{"compound": "otherwise clean GaP(110)", "system": "reaction AsHC(CH3)3* → AsH* + H* + CH2C(CH3)2(g) (β-hydride elimination; the group's β H atom goes to a surface P atom that is bonded to its site) at two bonded surface atoms (Ga-AsHC(CH3)3 and P-H), 1.25 nm² cell", "method": "HSE06-D3(BJ)//r2SCAN+rVV10", "remark": "not checked against measurements; a lower path may exist", "energy barrier [eV]": 2.75, "barrier for the back reaction of the adsorbed products [eV]": 0.93}